* HRhS2, P-for-S substitution (P_S) (4-fold site) in a sheet, 1 in 16: DFT (LDA) (remark: doubtful) calculated largest Eg near the Fermi energy 0.259 eV
* Ca2LaNbO6 [Pc]: r2SCANh calculated largest Eg near the Fermi energy 4.899 eV, calculated electronic gap between occupied and empty levels 4.899 eV
* SnSSe, two-dimensional crystal: hybrid DFT (HSE06) calculated largest Eg near the Fermi energy 1.638 eV, calculated electronic gap between occupied and empty levels 1.638 eV
* RaSrCdSb2 [Cmc21], As substituting for Sb (8-fold site), 1 in 12: DD-r2SCANH+SOC calculated largest Eg near the Fermi energy 1.033 eV, calculated electronic gap between occupied and empty levels 1.033 eV